* Ge6As5P, sheet: r2SCAN (remark: doubtful: it includes the strain energy of another functional's geometry) mixing energy relative to isostructural GeP and GeAs sheets 1.55 meV/atom